Calculated properties

tetragonal V2LaSi2C (#123) was studied in DFT (PBEsol) (remark: without LO-TO splitting), where its maximum zone-center phonon frequency (no LO-TO splitting) equals 621 cm-1.